Simulation summary

Q: What does ωB97M-V//ωB97X-D3(BJ) give for gaseous PdH(acac)⁻ (anion of: (acetylacetonato)hydridopalladium)?
A: The ground-state spin multiplicity is 2.

Task: estimate the PBEsol result for the (0001)/(111)-oriented Re(hcp)/Cu(fcc) interface (listed from the bottom up, matched at 13:16 surface cells, strained by up to 0.8%, each crystal's close-packed rows turned from the last one's by 14°) (remark: the same calculation in r2SCAN missed its lab check; an idealized interface).
Answer: work of adhesion (between the lower Re and the upper Cu) 3.54 J/m²

Task: estimate the PBEsol + Boltzmann transport with a constant mean free path result for tetragonal Rh2BaB2 (I4/mmm, No. 139) (r2SCAN structure) (remark: the same calculation in r2SCAN missed its lab check; the mean Hall coefficient's sign depends on the scattering that is assumed).
Answer: ordinary weak-field Hall coefficient at 295 K (negative if electron-like) (field along a) -5.16 ×10⁻¹⁰ m³/C, ordinary weak-field Hall coefficient at 295 K (negative if electron-like) (field along c) 19.8 ×10⁻¹⁰ m³/C and ordinary weak-field Hall coefficient at 295 K (negative if electron-like) (averaged over directions) 3.15 ×10⁻¹⁰ m³/C

Q: What does RPBE//rev-vdW-DF2 give for the dissociation of adsorbed CH2OH into adsorbed HCHO and adsorbed H on the Ru/Si-terminated (110) surface of CsCl-type RuSi (remark: not checked against measurements)?
A: The reaction energy (each species adsorbed separately) is -0.18 eV.

Task: estimate the r2SCAN result for a nitrogen self-interstitial in wurtzite GaN (charge 0, Cs symmetry, atom: the defect's N, with 1 N and 2 Ga as neighbours).
Answer: single-atom (Einstein) wavenumber (stiffest axis, with all other atoms held) 923 cm-1, single-atom (Einstein) wavenumber (middle axis, with all other atoms held) 675 cm-1 and single-atom (Einstein) wavenumber (softest axis, with all other atoms held) 363 cm-1

Q: What does r²SCAN+rVV10 give for an uncharged 180° domain wall in an NbOI2-type monolayer of NbOCl2 (at +2% strain along the metal-oxygen chain axis with the other axis held, started within a pair of chains, two walls per 2 cells) (remark: not checked against measurements; the wall may be at a saddle, and functionals differ widely)?
A: The wall energy (negative if stripes are preferred) is 1.64 meV/Å and the peak polar displacement between the walls as a share of the uniform layer's is 0.98.

Q: What does LAK on r²SCAN geometries give for an O atom (bonded to 1 Ga and 3 Zn; to 1 Ga and 2 Zn without the defect; 3.40 Å from the defect) at interstitial H (charge -1; as a hydroxyl; nearest metals Zn at 2.5 Å, Ga at 2.6 Å, Zn at 2.6 Å, Zn at 2.6 Å and Zn at 2.6 Å) in gallium zinc oxide (amorphous, 1 Ga per 1 Zn) (remark: such values missed their lab check; a learned potential made the glass; it may ionize in a larger cell; metals trap two of the electrons, and in HSE06 such forms are almost never as stable as charge +1; includes a lasting rearrangement of the glass)?
A: The quadrupole coupling C_Q of ¹⁷O is 4.18 MHz.

Q: What does DD-RSH-CAM give for Sb on Si's site in alpha-Si3N4 (P31c) (on the 6c site with 4 N neighbours at a mean 1.74 Å) (remark: this charge state isn't settled)?
A: The distance from the Sb atom to its nearest neighbour, N (charge -3) is 2.07 Å, the displacement of the Sb atom from the lattice site (charge -3) is 1.72 Å, the distance from the Sb atom to its nearest neighbour, N (charge -4) is 2.11 Å, the displacement of the Sb atom from the lattice site (charge -4) is 0.61 Å, the distance from the Sb atom to its nearest neighbour, N (charge -5) is 2.19 Å and the displacement of the Sb atom from the lattice site (charge -5) is 0.60 Å.